Simulation summary

Cs2AsTe3 [P21/c] / r2SCAN+rVV10 / minimum As–As interatomic distance 2.43 angstrom / shortest As–Te distance 2.57 angstrom / minimum Te–Te interatomic distance 2.77 angstrom / shortest Cs–Te distance 3.79 angstrom
AlMg3Ba4 [P4/mmm, tetragonal] / r2SCAN / real part of the dielectric function at 633 nm -2.3 / imaginary permittivity ε″ at 633 nm 14
ZnFeCa2N [P4/mmm, tetragonal] / r2SCAN / spectral reflectance R(λ) at 450 nm 41 % / spectral reflectance R(λ) at 550 nm 45 % / spectral reflectance R(λ) at 633 nm 44 % / spectral reflectance R(λ) at 650 nm 44 %
MnRa2F6 [P-3m1, trigonal] / r2SCAN+U / magnitude of the spin contribution to the manganese magnetic moment in the presence of SOC 4.25 Bohr magnetons